Q: What does r2SCAN meta-GGA give for the (001) surface plane of Ga2Mo2TaB4 [P42/mmc, tetragonal]?
A: The E_surf is 1.37 J m⁻².

Task: estimate the r2SCAN meta-GGA result for the (101) surface plane of IrOsY [Amm2, orthorhombic].
Answer: E_surf 2.10 J m⁻²

Task: estimate the r2SCAN meta-GGA result for the (210) surface plane of ordered Mg0.8Hg0.2S [I-4, tetragonal].
Answer: E_surf 0.58 J m⁻²

Q: What does r2SCAN meta-GGA give for the (110) surface plane of HfGd2SrO6 [Cmc21, orthorhombic]?
A: The E_surf is 0.71 J m⁻².

Q: What does r2SCAN meta-GGA give for the (100) surface plane of In7Cu8AcO16 [P2/m, monoclinic]?
A: The E_surf is 0.74 J m⁻².

Task: estimate the r2SCAN+rVV10 result for the (001) surface of NaLa2Sb3SeI [C2/m].
Answer: E_surf 0.20 J m⁻²

Q: What does r2SCAN meta-GGA give for the (10-12) surface plane of Cu3TmI6 [P-31m, trigonal]?
A: The E_surf is 0.16 J m⁻².

Task: estimate the r2SCAN meta-GGA result for the (20-21) surface plane of Zn2MgO3 [P63mc, hexagonal] (remark: may be polar).
Answer: E_surf 1.41 J m⁻²

Task: estimate the r2SCAN meta-GGA result for the (111) surface plane of Rh7Tm4Ge6 [Im-3m, cubic].
Answer: E_surf 1.61 J m⁻²

Task: estimate the r2SCAN meta-GGA result for the (112) surface plane of Pt2SmGe2 [P4/nmm, tetragonal].
Answer: E_surf 1.05 J m⁻²

Q: What does r2SCAN meta-GGA give for the (211) surface of Nb4CoGa [P4/mcc] (no spin)?
A: The E_surf is 2.40 J m⁻².

Q: What does r2SCAN+rVV10 give for the (01-12) surface plane of Cd2Sr4As2Se3 [P-3m1, trigonal]?
A: The E_surf is 0.70 J m⁻².

Task: estimate the r2SCAN meta-GGA result for the (3-2-12) surface plane of Ru7Ti6Mg [R-3, rhombohedral].
Answer: E_surf 2.68 J m⁻²

Task: estimate the r2SCAN meta-GGA result for the (121) surface of Zr2NbGe2 [Immm].
Answer: E_surf 1.63 J m⁻²

Q: What does r2SCAN meta-GGA give for the (10-10) surface plane of Zn4Rh3 [R-3, rhombohedral]?
A: The E_surf is 1.84 J m⁻².

Q: What does r2SCAN meta-GGA give for the (110) surface plane of Sn2Co3FeTi2 [Pn-3m, cubic]?
A: The E_surf is 1.89 J m⁻².